r2SCAN meta-GGA predicts that AlAg₆ (R3̄) has a mean interband ε2 from 800 to 2500 nm of 25. r2SCAN meta-GGA gives FeMnZr (Amm2) a log moment slope with log volume of 1.32 and a hydrostatic bulk modulus of 106 GPa. r2SCAN meta-GGA gives AlSc₄C₂S (P6̄m2) a mean Bader basin volume (Sc) of 10.5 Å³, a mean Bader basin volume (Al) of 32.6 Å³, a mean Bader basin volume (C) of 17.9 Å³ and a mean Bader basin volume (S) of 22.8 Å³. r2SCAN meta-GGA predicts that AuAgPt₂Mg₄ (R3̄m) has a states at Fermi level with spin-orbit coupling of 0.32 per eV per atom. r2SCAN meta-GGA predicts that CuSmSb₂ (P4/nmm) has an absorption of a small sphere in water (400 to 700 nm) of 13 μm²/μm³ and an absorption of a small sphere in water (700 to 1350 nm) of 6.1 μm²/μm³. r2SCAN meta-GGA predicts that MoVZr (Imma) has a colour CIELAB (L*) of 84, a colour CIELAB (a*) of 0.00, a colour CIELAB (b*) of 2 and a colour CIELAB (C*) of 2. r²SCAN+rVV10 predicts that MnRbSbSe₃ (Cmc2₁) has an electrons per atom (filled shells, Rb 4p) of 6.0, a band centre from the valence band top (filled shells, Rb 4p) of -11.23 eV, an electrons per atom (filled shells, Mn 3d) of 5.3, a band centre from the valence band top (filled shells, Mn 3d) of -3.02 eV, an electrons per atom (filled shells, Sb 5s) of 1.9 and a band centre from the valence band top (filled shells, Sb 5s) of -8.42 eV. r²SCAN+rVV10 predicts that Tl5S2I (I4/mcm) has a mean Bader charge (Tl) of 0.51 e, a mean Bader charge (S) of -0.99 e and a mean Bader charge (I) of -0.57 e. r2SCAN meta-GGA gives BiMg₂Se (R3̄m) a nearest neighbours (Mg–Se) of 2.74 Å and a nearest neighbours (Mg–Bi) of 3.05 Å. r2SCAN meta-GGA gives MgNi6ZnN2 (Fm-3m) a plasma frequency of 3.43 eV, a rms Fermi velocity of 3.14 ×10⁵ m/s and a resistivity times mean free path of 14.3 ×10⁻¹⁶ Ω m². r2SCAN meta-GGA gives Os₃IrK₂O₁₂ (C2) a states at the Fermi level of 0.33 per eV per atom. r2SCAN meta-GGA predicts that AuCaO₂ (C2/m) has a calculated least direct gap of 1.76 eV and a calculated band gap with spin-orbit coupling of 1.55 eV. r2SCAN meta-GGA gives indium (R3̄m) an absorption of a small sphere in water (400 to 700 nm) of 6.4 μm²/μm³ and an absorption of a small sphere in water (700 to 1350 nm) of 2.3 μm²/μm³. r²SCAN shifted to the HSE06 gap predicts that paulmooreite (Pb₂As₂O₅) has a refractive index at long wavelengths of 2.12, an electronic permittivity of 4.47, a refractive index at 589 nm of 2.19, a birefringence at long wavelengths of 0.056, a birefringence at 589 nm of 0.065 and a Abbe number of 20. Experimentally, it has a size of the birefringence of 0.11 (paulmooreite, single crystal, at 589 nm). r2SCAN meta-GGA predicts that PdCu5Zn6 (Cmmm) has an absorption of a small sphere in water (400 to 700 nm) of 29 μm²/μm³ and an absorption of a small sphere in water (700 to 1350 nm) of 0.60 μm²/μm³. r2SCAN meta-GGA predicts that Ni₄CaAsP₂ (P4/mmm) has a mean Bader basin volume (Ca) of 11.8 Å³, a mean Bader basin volume (Ni) of 12.1 Å³, a mean Bader basin volume (As) of 15.9 Å³ and a mean Bader basin volume (P) of 17.1 Å³. r2SCAN meta-GGA gives La8Ir3Au3N (R-3m) a reflectance (450 nm) of 36 %, a reflectance (550 nm) of 33 %, a reflectance (633 nm) of 47 % and a reflectance (650 nm) of 49 %. r2SCAN meta-GGA gives CaCF (C2/m) a bulk over shear modulus of 3.30, a longitudinal sound speed of 5.97 km/s, a transverse sound speed of 2.77 km/s, a mean sound speed of 3.12 km/s, a Debye temperature of 379 K and a minimum lattice thermal conductivity of 1.1 W/(m K). HSE06 hybrid DFT gives PdLuNaO₃ (C2/m) a calculated least direct gap of 2.59 eV and a calculated band gap with spin-orbit coupling of 2.29 eV. r2SCAN meta-GGA predicts that Ag₁₆Sr₆N (Im3̄m) has a states at the Fermi level per eV per atom of its element (Sr 4d) of 0.37, a states at the Fermi level per eV per atom of its element (Ag 4d) of 0.032 and a states at the Fermi level per eV per atom of its element (N 2p) of 0.16. r2SCAN meta-GGA gives CuHfGe (I4/mmm) a shear modulus of 87.1 GPa, a Young's modulus of 218 GPa, a Poisson ratio of 0.25, a density of 11 g/cm³, a hydrostatic bulk modulus of 148 GPa and a universal anisotropy index of 0.40. HSE06 hybrid DFT predicts that VTaMg₂O₆ (P2₁/m) has a sizes of the largest moments within atomic spheres (V) of 1.53 μB. HSE06 hybrid DFT gives CaGe₂P₂ (P4₂mc) a calculated least direct gap of 1.00 eV and a calculated band gap with spin-orbit coupling of 0.81 eV. r²SCAN+rVV10 gives Cs2CeBr2Cl4 (I4/mmm) a nearest neighbours (Ce–Cl) of 2.62 Å, a nearest neighbours (Ce–Br) of 2.77 Å and a nearest neighbours (Cs–Cl) of 3.77 Å.